compound  case  method  remark  threshold defect concentration (lowering the lattice thermal conductivity at 300 K by 10%) [cm⁻³]  threshold defect concentration (lowering the lattice thermal conductivity at 300 K by 50%) [cm⁻³]
3C-silicon carbide  Bi replacing Si (BiSi), charge +1, no free-carrier scattering  r2SCAN + T-matrix and Boltzmann transport  this method missed its lab check on dopants that give free carriers; the defect's scattering is probably a little low  1.5e+18  3.9e+19